[r2SCAN+rVV10] triclinic C22H20N2O3 [P1, No. 1]: bulk/shear modulus ratio = 2.77, longitudinal sound velocity v_L = 3.63 km s⁻¹, shear wave velocity = 1.79 km s⁻¹, average acoustic velocity = 2.01 km s⁻¹, Debye temperature T_D = 285 K, theoretical minimum κ_L = 0.91 W/(m·K)
[r2SCAN] monoclinic Ag3IrF7 [Cm, No. 8]: bulk/shear modulus ratio = 5.36, longitudinal sound velocity v_L = 2.82 km s⁻¹, shear wave velocity = 1.09 km s⁻¹, average acoustic velocity = 1.24 km s⁻¹, Debye temperature T_D = 151 K, theoretical minimum κ_L = 0.47 W/(m·K)
[r2SCAN] RaGe6N8 [Imm2]: bulk/shear modulus ratio = 1.66, longitudinal sound velocity v_L = 6.28 km s⁻¹, shear wave velocity = 3.63 km s⁻¹, average acoustic velocity = 4.03 km s⁻¹, Debye temperature T_D = 498 K, theoretical minimum κ_L = 1.3 W/(m·K)
[r2SCAN+U+rVV10] monoclinic V6O5F19 [Cm, No. 8]: bulk/shear modulus ratio = 1.20, longitudinal sound velocity v_L = 4.28 km s⁻¹, shear wave velocity = 2.69 km s⁻¹, average acoustic velocity = 2.96 km s⁻¹, Debye temperature T_D = 386 K, theoretical minimum κ_L = 1.0 W/(m·K)
[r2SCAN] triclinic CuGa2SeS3 [P1, No. 1]: bulk/shear modulus ratio = 2.39, longitudinal sound velocity v_L = 3.82 km s⁻¹, shear wave velocity = 1.98 km s⁻¹, average acoustic velocity = 2.22 km s⁻¹, Debye temperature T_D = 238 K, theoretical minimum κ_L = 0.57 W/(m·K)
[r2SCAN] Ca2IrZn7 [P-4m2] (remark: metallic, and in good metals electrons carry most of the heat): bulk/shear modulus ratio = 3.05, longitudinal sound velocity v_L = 3.99 km s⁻¹, shear wave velocity = 1.91 km s⁻¹, average acoustic velocity = 2.14 km s⁻¹, Debye temperature T_D = 244 K, theoretical minimum κ_L = 0.63 W/(m·K)
[r2SCAN] tetragonal AlPO4 [I-4, No. 82]: bulk/shear modulus ratio = 0.90, longitudinal sound velocity v_L = 4.91 km s⁻¹, shear wave velocity = 3.28 km s⁻¹, average acoustic velocity = 3.58 km s⁻¹, Debye temperature T_D = 429 K, theoretical minimum κ_L = 1.0 W/(m·K) [observed: AlPO4 (α-quartz type, P3121): longitudinal speed of sound 5.29 km/s (298 K, Hill average from single-crystal constants, ultrasonic pulse), transverse speed of sound 3.55 km/s (298 K, Hill average from single-crystal constants, ultrasonic pulse), Debye temperature 492.5 K (298 K, from elastic constants, ultrasonic pulse)]
[r2SCAN] orthorhombic Mn2CoRu [Imm2, No. 44] (remark: metallic, and in good metals electrons carry most of the heat): bulk/shear modulus ratio = 2.19, longitudinal sound velocity v_L = 5.40 km s⁻¹, shear wave velocity = 2.88 km s⁻¹, average acoustic velocity = 3.22 km s⁻¹, Debye temperature T_D = 407 K, theoretical minimum κ_L = 1.1 W/(m·K)
[r2SCAN] Sc6NbTe2 [P-62m] (remark: metallic, and in good metals electrons carry most of the heat): bulk/shear modulus ratio = 1.76, longitudinal sound velocity v_L = 4.80 km s⁻¹, shear wave velocity = 2.73 km s⁻¹, average acoustic velocity = 3.04 km s⁻¹, Debye temperature T_D = 316 K, theoretical minimum κ_L = 0.70 W/(m·K)
[r2SCAN] Tl2Ra3O5Cl2 [I4/mmm] (remark: metallic, and in good metals electrons carry most of the heat): bulk/shear modulus ratio = 2.46, longitudinal sound velocity v_L = 3.51 km s⁻¹, shear wave velocity = 1.80 km s⁻¹, average acoustic velocity = 2.02 km s⁻¹, Debye temperature T_D = 217 K, theoretical minimum κ_L = 0.52 W/(m·K)
[r2SCAN] orthorhombic LiB13C2 [Imma, No. 74]: bulk/shear modulus ratio = 2.36, longitudinal sound velocity v_L = 11.8 km s⁻¹, shear wave velocity = 6.15 km s⁻¹, average acoustic velocity = 6.88 km s⁻¹, Debye temperature T_D = 1038 K, theoretical minimum κ_L = 3.4 W/(m·K)
[r2SCAN] Ba2YO3Br [P4/nmm]: bulk/shear modulus ratio = 1.76, longitudinal sound velocity v_L = 4.35 km s⁻¹, shear wave velocity = 2.47 km s⁻¹, average acoustic velocity = 2.75 km s⁻¹, Debye temperature T_D = 295 K, theoretical minimum κ_L = 0.67 W/(m·K)
[r2SCAN+U] trigonal SnVSbO6 [P-31c, No. 163]: bulk/shear modulus ratio = 2.02, longitudinal sound velocity v_L = 7.32 km s⁻¹, shear wave velocity = 4.00 km s⁻¹, average acoustic velocity = 4.46 km s⁻¹, Debye temperature T_D = 593 K, theoretical minimum κ_L = 1.7 W/(m·K)
[r2SCAN] triclinic CuGeF6 [P-1, No. 2]: bulk/shear modulus ratio = 1.28, longitudinal sound velocity v_L = 4.13 km s⁻¹, shear wave velocity = 2.56 km s⁻¹, average acoustic velocity = 2.82 km s⁻¹, Debye temperature T_D = 370 K, theoretical minimum κ_L = 1.0 W/(m·K)
[r2SCAN] rhombohedral Mg4Pd2Ag [R-3m, No. 166] (remark: metallic, and in good metals electrons carry most of the heat): bulk/shear modulus ratio = 2.58, longitudinal sound velocity v_L = 4.52 km s⁻¹, shear wave velocity = 2.28 km s⁻¹, average acoustic velocity = 2.56 km s⁻¹, Debye temperature T_D = 290 K, theoretical minimum κ_L = 0.73 W/(m·K)
[r2SCAN] Ba2BiPtO6 [Fm-3m] (remark: metallic, and in good metals electrons carry most of the heat): bulk/shear modulus ratio = 1.28, longitudinal sound velocity v_L = 4.52 km s⁻¹, shear wave velocity = 2.80 km s⁻¹, average acoustic velocity = 3.09 km s⁻¹, Debye temperature T_D = 372 K, theoretical minimum κ_L = 0.93 W/(m·K)
[r2SCAN] Y2Ni3B6 [Cmmm] (remark: metallic, and in good metals electrons carry most of the heat): bulk/shear modulus ratio = 1.33, longitudinal sound velocity v_L = 8.06 km s⁻¹, shear wave velocity = 4.94 km s⁻¹, average acoustic velocity = 5.46 km s⁻¹, Debye temperature T_D = 742 K, theoretical minimum κ_L = 2.1 W/(m·K)
[r2SCAN] NbVAl2 [P4/mmm] (remark: metallic, and in good metals electrons carry most of the heat): bulk/shear modulus ratio = 2.20, longitudinal sound velocity v_L = 6.61 km s⁻¹, shear wave velocity = 3.51 km s⁻¹, average acoustic velocity = 3.92 km s⁻¹, Debye temperature T_D = 468 K, theoretical minimum κ_L = 1.2 W/(m·K)
[r2SCAN] orthorhombic SrAl2SiO3N2 [P212121, No. 19]: bulk/shear modulus ratio = 1.82, longitudinal sound velocity v_L = 7.76 km s⁻¹, shear wave velocity = 4.37 km s⁻¹, average acoustic velocity = 4.86 km s⁻¹, Debye temperature T_D = 624 K, theoretical minimum κ_L = 1.7 W/(m·K)
[r2SCAN] tetragonal LaYRh4Ge4 [P4/mmm, No. 123] (remark: metallic, and in good metals electrons carry most of the heat): bulk/shear modulus ratio = 1.93, longitudinal sound velocity v_L = 5.11 km s⁻¹, shear wave velocity = 2.83 km s⁻¹, average acoustic velocity = 3.15 km s⁻¹, Debye temperature T_D = 358 K, theoretical minimum κ_L = 0.87 W/(m·K)
[r2SCAN] tetragonal HoMn2Ge2 [I4/mmm, No. 139] (remark: metallic, and in good metals electrons carry most of the heat): bulk/shear modulus ratio = 1.72, longitudinal sound velocity v_L = 4.44 km s⁻¹, shear wave velocity = 2.54 km s⁻¹, average acoustic velocity = 2.82 km s⁻¹, Debye temperature T_D = 321 K, theoretical minimum κ_L = 0.78 W/(m·K)
[r2SCAN] Ba2Pd2Sn [C2/c] (remark: metallic, and in good metals electrons carry most of the heat): bulk/shear modulus ratio = 2.63, longitudinal sound velocity v_L = 3.17 km s⁻¹, shear wave velocity = 1.59 km s⁻¹, average acoustic velocity = 1.79 km s⁻¹, Debye temperature T_D = 175 K, theoretical minimum κ_L = 0.38 W/(m·K)
[r2SCAN+rVV10] rhombohedral IrTe6Br3 [R-3c, No. 167]: bulk/shear modulus ratio = 2.43, longitudinal sound velocity v_L = 2.41 km s⁻¹, shear wave velocity = 1.24 km s⁻¹, average acoustic velocity = 1.39 km s⁻¹, Debye temperature T_D = 132 K, theoretical minimum κ_L = 0.28 W/(m·K)
[r2SCAN+rVV10] Pt3CrTe8 [C2/m] (remark: metallic, and in good metals electrons carry most of the heat): bulk/shear modulus ratio = 1.67, longitudinal sound velocity v_L = 3.07 km s⁻¹, shear wave velocity = 1.77 km s⁻¹, average acoustic velocity = 1.97 km s⁻¹, Debye temperature T_D = 199 K, theoretical minimum κ_L = 0.42 W/(m·K)
[r2SCAN] orthorhombic YbZn2 [Imma, No. 74] (remark: metallic, and in good metals electrons carry most of the heat): bulk/shear modulus ratio = 2.03, longitudinal sound velocity v_L = 3.40 km s⁻¹, shear wave velocity = 1.86 km s⁻¹, average acoustic velocity = 2.07 km s⁻¹, Debye temperature T_D = 228 K, theoretical minimum κ_L = 0.54 W/(m·K)
[r2SCAN] tetragonal Hf2Au2In [P42/mnm, No. 136] (remark: metallic, and in good metals electrons carry most of the heat): bulk/shear modulus ratio = 2.31, longitudinal sound velocity v_L = 3.99 km s⁻¹, shear wave velocity = 2.09 km s⁻¹, average acoustic velocity = 2.34 km s⁻¹, Debye temperature T_D = 257 K, theoretical minimum κ_L = 0.62 W/(m·K)
[r2SCAN] monoclinic MnFe3Te4 [Cm, No. 8]: bulk/shear modulus ratio = 1.75, longitudinal sound velocity v_L = 2.91 km s⁻¹, shear wave velocity = 1.66 km s⁻¹, average acoustic velocity = 1.84 km s⁻¹, Debye temperature T_D = 182 K, theoretical minimum κ_L = 0.38 W/(m·K)
[r2SCAN] orthorhombic YPdGa4 [Cmcm, No. 63] (remark: metallic, and in good metals electrons carry most of the heat): bulk/shear modulus ratio = 2.17, longitudinal sound velocity v_L = 4.58 km s⁻¹, shear wave velocity = 2.45 km s⁻¹, average acoustic velocity = 2.73 km s⁻¹, Debye temperature T_D = 310 K, theoretical minimum κ_L = 0.77 W/(m·K)
[r2SCAN+rVV10] Ba2Ag4Sb3As [P-4m2] (remark: metallic, and in good metals electrons carry most of the heat): bulk/shear modulus ratio = 3.11, longitudinal sound velocity v_L = 3.46 km s⁻¹, shear wave velocity = 1.64 km s⁻¹, average acoustic velocity = 1.85 km s⁻¹, Debye temperature T_D = 186 K, theoretical minimum κ_L = 0.43 W/(m·K)
[r2SCAN] monoclinic SrAgAu [C2/m, No. 12] (remark: metallic, and in good metals electrons carry most of the heat): bulk/shear modulus ratio = 2.76, longitudinal sound velocity v_L = 3.08 km s⁻¹, shear wave velocity = 1.52 km s⁻¹, average acoustic velocity = 1.71 km s⁻¹, Debye temperature T_D = 174 K, theoretical minimum κ_L = 0.40 W/(m·K)
[r2SCAN] orthorhombic YFe2Al [Pmma, No. 51] (remark: metallic, and in good metals electrons carry most of the heat): bulk/shear modulus ratio = 1.64, longitudinal sound velocity v_L = 5.48 km s⁻¹, shear wave velocity = 3.18 km s⁻¹, average acoustic velocity = 3.53 km s⁻¹, Debye temperature T_D = 406 K, theoretical minimum κ_L = 0.98 W/(m·K)
[r2SCAN] orthorhombic SrMgRh [Pnma, No. 62] (remark: metallic, and in good metals electrons carry most of the heat): bulk/shear modulus ratio = 1.96, longitudinal sound velocity v_L = 4.12 km s⁻¹, shear wave velocity = 2.27 km s⁻¹, average acoustic velocity = 2.53 km s⁻¹, Debye temperature T_D = 264 K, theoretical minimum κ_L = 0.59 W/(m·K)